Computed values

[r2SCAN+rVV10] neutral 180° wall between polar domains in SnS-structured monolayer SnGeTe₂ (top Ge–Te, bottom Sn–Te), started on a row with a lower metal, two walls per 6 cells (remark: not checked against measurements; the wall may be at a saddle, and functionals differ widely): domain-wall energy per unit length (negative when stripes are favoured) = 57.05 meV/Å, maximum polar displacement between domain walls normalized to the single-domain value = 0.91
[DFT-PBEsol] NbOI₂-type TiOBr₂ monolayer, uncharged 180° domain wall, started between two chains, two walls per 4 cells (remark: not checked against measurements; the wall may be at a saddle, and functionals differ widely): domain-wall energy per unit length (negative when stripes are favoured) = 0.50 meV/Å, domain-wall width from the steepest row-to-row gradient = 3.6 Å, maximum polar displacement between domain walls normalized to the single-domain value = 1
[DFT-PBEsol] uncharged 180° domain wall in a CuInP2S6-type monolayer of CuGaP2S6, started between two rows of mobile ions, two walls per 4 cells (remark: not checked against measurements; the wall may be at a saddle, and functionals differ widely): domain-wall energy per unit length (negative when stripes are favoured) = -9.88 meV/Å, domain-wall width from the steepest row-to-row gradient = 5.1 Å, maximum polar displacement between domain walls normalized to the single-domain value = 1.01
[DFT (LDA)] an uncharged 180° domain wall in an SnS-type monolayer of Pb2STe (Pb and S above, Pb and Te below), started on a row with an upper metal, two walls per 10 cells (remark: not checked against measurements; the wall may be at a saddle, and functionals differ widely): domain-wall energy per unit length (negative when stripes are favoured) = 14.04 meV/Å, domain-wall width from the steepest row-to-row gradient = 8.4 Å, maximum polar displacement between domain walls normalized to the single-domain value = 1
[DFT-PBEsol] SnS-type GeSe monolayer, uncharged 180° domain wall, at +2% strain along the armchair axis with the other axis held, started between two rows, two walls per 10 cells (remark: not checked against measurements; the wall may be at a saddle, and functionals differ widely): domain-wall energy per unit length (negative when stripes are favoured) = 46.86 meV/Å, domain-wall width from the steepest row-to-row gradient = 8.0 Å, maximum polar displacement between domain walls normalized to the single-domain value = 0.95
[DFT-PBEsol] neutral 180° wall between polar domains in SnS-structured monolayer PbGeSe₂ (top Ge–Se, bottom Pb–Se), started on a row with a lower metal, two walls per 10 cells (remark: not checked against measurements; the wall may be at a saddle, and functionals differ widely): domain-wall energy per unit length (negative when stripes are favoured) = 35.97 meV/Å, domain-wall width from the steepest row-to-row gradient = 4.5 Å, maximum polar displacement between domain walls normalized to the single-domain value = 1.01
[r2SCAN+rVV10] SnS-type SiSe monolayer, uncharged 180° domain wall, started on a row with an upper metal, two walls per 6 cells (remark: not checked against measurements; the wall may be at a saddle, and functionals differ widely): domain-wall energy per unit length (negative when stripes are favoured) = 276.73 meV/Å, maximum polar displacement between domain walls normalized to the single-domain value = 1.06